Calculated properties

| Formula | Case | Theory | Remark | Result |
|---|---|---|---|---|
| clean gold (111) surface | ordered monolayer of the amine C18H39N (R-NH2 → RNH2*, R = octadecyl) | optB88-vdW on rev-vdW-DF2 geometries | not checked against measurements; without the herringbone reconstruction; a small difference, which magnifies errors; at one density or more, not every molecule is bonded to the surface | reaction energy per additional molecule as coverage goes from 3.92 to 4.58 nm⁻² (negative if favourable) -2.1 eV; reaction energy per additional molecule as coverage goes from 4.58 to 5.49 nm⁻² (negative if favourable) -3.5 eV |
| bare rutile GeO2(110) | ordered monolayer of the thiol C10H5F17S (R-SH → RS* + H*, R = 1H,1H,2H,2H-perfluorodecyl, H* on a surface anion) | optB88-vdW on rev-vdW-DF2 geometries | not checked against measurements; sensitive to the slab's thickness; a small difference, which magnifies errors | reaction energy per additional molecule as coverage goes from 2.24 to 2.80 nm⁻² (negative if favourable) -2.9 eV; reaction energy per additional molecule as coverage goes from 2.80 to 3.74 nm⁻² (negative if favourable) -1.5 eV |